First-principles data

When the reaction AlMe2(OiPr) → AlMe(OiPr)* + Me* (AlMe2(OiPr) = isopropoxodimethylaluminium) at a full inhibitor layer of acetic acid (bound by AcOH → C2H3O2* + ½ H2; 7.4 per nm²), less one molecule per cell, on clean W(110) (1.48 nm² cell, gas at 10 Pa) is calculated with transition-state theory on optB88-vdW//r²SCAN+rVV10 (remark: not checked against measurements; from a constrained structure, not a true saddle; the inhibitors move aside, over an unknown barrier; with estimated vibrations), the Arrhenius activation energy for reaction from the adsorbed state (250 °C) is 1.87 eV, the log10(k/s⁻¹) from the adsorbed state at 250 °C is -7.3, the log10(k_−1/s⁻¹) for the reverse step at 250 °C is -6.4 and the log10 of the reactive uptake coefficient at 250 °C is -20.5.

When the gas-phase electron-impact dissociative ionization WHF5 + e⁻ → F⁺ + WHF4 + 2e⁻ is calculated with B2GP-PLYP-D3(BJ)//ωB97X-D3(BJ) (remark: not checked against measurements), the thermochemical threshold at 0 K is 21.70 eV.

We ran RPBE on H adatom on a bare Re(0001) slab (coverage 0.95 per nm²) (remark: the same calculation in r2SCAN+rVV10 missed its lab check) and found that its adsorption energy (negative if bound) is -2.93 eV and its E_ad referenced to 0.5 H2 is -0.64 eV.

We ran rev-vdW-DF2 on surface-bound Ta(CH3C(CH2)CH3)I4 on Al3Ta(110) with aluminum termination and found that its r_max(C–C), adsorbate-internal bonds is 1.56 angstrom and its longest tantalum-iodine bond length in the adsorbate is 3.23 angstrom.